transition-state theory on rev-vdW-DF2//r2SCAN+rVV10 (no better than guessing on published processes) run on bare Cu(111) versus methylated amorphous SiO2 (a model of SiOCH), with 2.8 Si-CH3 and 1.4 OH per nm², initial uptake of HfCl4 after the inhibitor acetic acid (100 Pa; a layer with a one-molecule gap in each cell wherever it stays, which leaves SiOCH with none), 10 Pa precursor partial pressure (remark: this method missed its lab check on sticking probabilities; first steps on ideal surfaces, not a film's selectivity; one patch of a glass that a learned potential made; the limits are for a further step that takes 1 s or no time; the slab may have a lower form; this approach missed its lab check on selectivity; uptake on Cu(111) is rough) finished: lower limit of the common logarithm of the Cu(111)-to-SiOCH uptake-rate ratio at 350 °C = -8.7, upper bound on log10 of the uptake-rate ratio, Cu(111) to SiOCH, at 350 °C = 2.3